amorphous form of InGaZnO4, Ga atom (bonded to 4 O; 2.33 Å from the defect) at interstitial H (charge -1; as a hydroxyl; nearest metals Ga at 2.3 Å, In at 2.4 Å, Ga at 2.4 Å, Ga at 2.6 Å and In at 3.0 Å) by LAK on r²SCAN geometries (remark: such values missed their lab check; a learned potential made the glass; metals trap two of the electrons, and in HSE06 such forms are almost never as stable as charge +1; includes a lasting rearrangement of the glass; the sign means little, as η is near 1) → quadrupole coupling C_Q of ⁷¹Ga 25.9 MHz